Pd3Sc2S6 [Im-3m, no. 229] by r2SCAN with spin-orbit coupling -> share of Rashba's pattern in the conduction edge's spins in r2SCAN 0.00 %, valley splitting of the valence edge in r2SCAN 0.000 meV
chalcopyrite CdGeP2 [I-42d] by r2SCAN with spin-orbit coupling -> share of Rashba's pattern in the conduction edge's spins in r2SCAN 0.00 %, valley splitting of the valence edge in r2SCAN 0.000 meV